When Cl substituting for Te in ZnTe (R3m) (under +2% of biaxial strain in the (111) plane, 25% Cl) is calculated with PBE0 (remark: doubtful), the net μ_spin per cell is 0.250 μ_B and the largest local magnetic moment (spin contribution) is 0.030 μ_B. When Bi substituting for Nb (site 1 of 2) in TaNbN2 (P-6m2) (1 in 12) is calculated with PBEsol (remark: doubtful), the net μ_spin per cell is 0.185 μ_B and the largest local magnetic moment (spin contribution) is 0.033 μ_B.